K<sub>2</sub>PbSiTe<sub>4</sub>(010) surface (#12), t<sub>film</sub> = 4.2 Å; WC; electron affinity: 2.85 eV
BiNaS<sub>2</sub>(11-20) surface (#166), t<sub>film</sub> = 16.3 Å; PBE+D3(BJ); electron affinity: 3.01 eV
ordered Sn<sub>0.25</sub>Si<sub>0.25</sub>Ge<sub>0.5</sub>(11-20) surface (#160), 4.2-Å-thick slab passivated with hydrogen; DFT (LDA); electron affinity: 3.07 eV
PbSSnTe(11-20) surface (#160), t<sub>film</sub> = 4.4 Å; DFT-PBE; electron affinity: 3.43 eV
ordered GaSe<sub>0.5</sub>S<sub>0.5</sub>, sheet; PBE+D3 (remark: doubtful); electron affinity: 3.71 eV
AlO<sub>4</sub>Ta(100) surface (#12), t<sub>film</sub> = 17.4 Å; DFT-PBEsol; electron affinity: 3.92 eV
GeSb<sub>2</sub>SeTe<sub>3</sub> (#160), sheet, 1-layer; r²SCAN+rVV10 (remark: doubtful); electron affinity: 4.04 eV
AgCl<sub>3</sub>Li<sub>2</sub>(010) surface (#71), t<sub>film</sub> = 5.2 Å; DFT-PBE; electron affinity: 2.64 eV
AgLiCl2 (R-3m), (10-10) surface, 6.4 Å film; DFT-r2SCAN; electron affinity: 4.42 eV
SnGeO4 (P-421m), (100) surface, 7.0 Å film; DFT-PBE; electron affinity: 6.30 eV
SSeW (#160), sheet, 2-layer stack; DFT (LDA) (remark: doubtful); electron affinity: 4.76 eV
phenacite-type Ge<sub>3</sub>N<sub>4</sub>(0001) surface, t<sub>film</sub> = 7.8 Å; WC; electron affinity: 5.29 eV
rock-salt SYb(001) surface, t<sub>film</sub> = 17.0 Å; DFT-r2SCAN (remark: 4f levels left out); electron affinity: 2.51 eV
ZnSiO3 (C2/m), (001) surface, 11.0 Å film; DFT-PBEsol; electron affinity: 4.73 eV
ordered MoS<sub>1.5</sub>Se<sub>0.5</sub> (#11), sheet, 1-layer; HSE06@PBE (remark: doubtful); electron affinity: 3.38 eV
Si2N2O (Cmc21), (010) surface, 5.5 Å film; DFT-PBE; electron affinity: 3.76 eV